We ran r²SCANh on the barium gold antimonide BaAuSb (#216) and found that its density is 7.86 g/cm³ and its energy above competing phases is 282 meV/atom. We ran hybrid DFT (HSE06) on K5(CN2)2(NH2) (#56) and found that its calculated least direct gap is 4.41 eV. When a (011) slab of beryllium cobalt aluminum oxide BeCoAlO4 (#62) (no spin) is calculated with DFT (r2SCAN) (remark: may be polar), the surface energy is 2.25 J/m2. When a (113) slab of iron cobalt germanide Fe6CoGe (#123) is calculated with DFT (r2SCAN), the surface energy is 2.20 J/m2. When the barium zirconium titanium oxide Ba4Zr3TiO12 (#107) is calculated with DFT (r2SCAN), the density is 6.15 g/cm³, the energy above competing phases is 10 meV/atom and the cohesive energy is 6.74 eV/atom. When the (312) surface of Sc2Hf2TaSi3 (Cmcm) is calculated with DFT-PBEsol, the work function is 3.70 eV. We ran hybrid DFT (HSE06) on the potassium tantalum niobium oxide K2TaNbO6 (#99) and found that its volume is 12.8 Å³/atom. When As7Cd4GeSbSi3 (#1) is calculated with hybrid DFT (HSE06), the calculated band gap is 1.06 eV. We ran hybrid DFT (HSE06) on BaIn2O4 (P21/c) and found that its net moment is 0.00 μB/atom. When the actinium zirconium oxide Ac2Zr2O7 (#4) is calculated with hybrid DFT (HSE06), the volume is 15.1 Å³/atom. When dicopper selenide (#2) is calculated with DFT (r2SCAN), the density is 6.78 g/cm³, the energy above competing phases is 36 meV/atom and the cohesive energy is 3.56 eV/atom. Measurements on Cu2Se (cubic C1, Fm-3m) find a density of 6.84 g/cm³. Measurements on Cu2Se (phase not stated) find a cohesive energy of 3.34 eV per atom (heats of formation). When the titanium aluminum tin nitride Ti18Al5Sn7N9 (#8) is calculated with DFT-PBEsol, the shear modulus is 87 GPa and the Young's modulus is 218 GPa. When a (0001) slab of nickel indium lead sulfide Ni3InPbS2 (#166) (sites: 2) is calculated with RPA, on RPBE's structures, the adsorption energy of CO in the RPA is -0.35 eV. We ran r²SCAN+D4 on Al4SbSiTe3 (C2/m) and found that its density is 3.96 g/cm³ and its energy above competing phases is 47 meV/atom. When the (10-11) surface of Ta9C2N7 (R-3m) is calculated with DFT (r2SCAN), the surface energy is 2.85 J/m2. When the lead technetium sulfide Pb13TcS14 (#148) is calculated with r²SCAN+rVV10, the volume is 25.5 Å³/atom. When strontium calcium orthosilicate (#62) is calculated with DFT (r2SCAN), the electronic permittivity by r2SCAN is 2.77. When a (101) slab of chalcopyrite copper thiogallate is calculated with r²SCAN+rVV10, the surface energy is 0.75 J/m2. When the Ca-Ir-Ga compound Ca6IrGa2 (#189) is calculated with DFT (r2SCAN), the density is 3.79 g/cm³, the energy above competing phases is 40 meV/atom, the cohesive energy is 3.18 eV/atom and the states at Fermi level is 0.48 per eV per atom. When the copper rhodium telluride CuRhTe2 (#164) (no spin) is calculated with r²SCAN+D4, the volume is 21.0 Å³/atom. When the Na interstitial in BaLaO6RhTi (#11) is calculated with the study of a defect (r²SCAN, against HSE06's band edges, with one trapped carrier's self-interaction removed), the defect's formation energy in mid-gap, under the growth that favours it is 4.19 eV and the mid-gap cost of interstitial Na from its element is 2.51 eV. When K2Na12Li (P42/mnm) is calculated with DFT (r2SCAN), the density is 0.98 g/cm³, the cohesive energy is 1.05 eV/atom and the states at Fermi level is 0.491 per eV per atom. We ran r²SCAN+rVV10 on (NH4)2C2O4·H2O (Pba2) and found that its net moment is 0.00 μB/atom. We ran DFT (r2SCAN) on Ba8F23Li6Mg2N (#139) and found that its volume is 13.1 Å³/atom.